DFT results

When a neutral Na-on-Sn antisite in Na10SrSn12 (space group I-43m) (46-atom cell) is calculated with DD-PBE0 (remark: doubtful: the result may have an error that comes from the set-up or the analysis), the maximum local spin moment is 0.088 Bohr magnetons.

When the (110) surface of TaRuO4 (space group I41md) (9.6 Å film) is calculated with r²SCAN, the maximum local spin moment is 0.777 Bohr magnetons.